Calculated properties

According to r²SCAN, Ir2SnTe (Pmmn) has a density of 13.26 g/cm³, an energy above competing phases of 193 meV/atom, a cohesive energy of 5.05 eV/atom and a states at Fermi level of 0.51 per eV per atom. According to r²SCAN, La2SnO2 (I4/mmm) has a bulk modulus of 57 GPa. At the r²SCAN level, BeSnF6 (R-3) shows a volume of 11 Å³/atom. According to r2SCAN+U+rVV10, Mn2GeSi4O12 (P1) has a net magnetic moment of 0.0 μB/atom. According to r²SCAN, AgPtO2 (Pmmm) has a shear modulus of 19 GPa and a Young's modulus of 55 GPa. According to r²SCAN, AgSc3S4Cl2 (P1) has a density of 3.19 g/cm³, an energy above competing phases of 21 meV/atom and a cohesive energy of 4.87 eV/atom. According to HSE, Na3(CO3)F (R-3c) has a calculated band gap of 6.5 eV. At the r2SCAN+rVV10 level, NiGe2O6 (P42/mnm) shows a calculated band gap of 0.4 eV.